First-principles data

monoclinic In2HfF6 (C2/m) by r²SCAN+rVV10 → quadrupole coupling size (Hf) 802 MHz, highest NQR line (Hf) 171 MHz
HgGeS (Pmmn) by r²SCAN+rVV10 → quadrupole coupling size (S) 2.38 MHz, highest NQR line (S) 1.31 MHz
monoclinic RbKPbO3 (C2/c) by r2SCAN meta-GGA → quadrupole coupling size (K) 3.69 MHz, highest NQR line (K) 1.87 MHz, field gradient Vzz (Pb) -27.8 ×10²¹ V/m², field gradient's asymmetry (Pb) 0.64
monoclinic MgMoO4 (P2/c) by r2SCAN meta-GGA → quadrupole coupling size (Mo) 6.41 MHz, highest NQR line (Mo) 1.92 MHz